Calculated properties

We ran PBEsol on a 5-atom Mg cluster on bare monoclinic HfO2(-111) (lowest form found, unreacted with the surface) (remark: the same calculation in r2SCAN+rVV10 missed its lab check; a cluster changed between flat and heaped in this method) and found that its energy per metal atom referenced to the bulk phase of the metal is 0.52 eV, its Eb/n relative to isolated gas-phase atoms (positive = bound) is 1.19 eV and its binding energy relative to separate adsorbed clusters of 3 and 2 atoms (positive if bound) is 0.82 eV.